Calculated properties

Q: What does r2SCAN with a full core hole give for an O atom (neighbours Ga at 1.86 Å (which has 4 O), Ga at 1.86 Å (5 O), Zn at 1.93 Å (4 O)) in amorphous InGaZnO4 cooled from the melt at 3 K/ps (defect-free, melt-quenched sample 6, broadened by 1 eV, energy scale aligned to the experimental peak of ZnO) (remark: such values missed their lab check; a learned potential made the glass)?
A: The O K-edge absorption onset at a cross section of 0.25 Mb is 532.77 eV, the O K-edge XAS centroid (528–548 eV) is 538.96 eV, the O K-edge XANES peak energy (peak 1 of 2) is 535.5 eV and the hν at the 2nd of 2 O K-edge absorption maxima is 542.4 eV.